Computed values

- C₁₆H₄F₆P₂Se₂ (space group #2): HSE06+D3(BJ) bulk modulus B 12 GPa
- Zn₂GeSiP₄ (space group #82): SevenNet-0 (machine-learned potential) bulk modulus B 71 GPa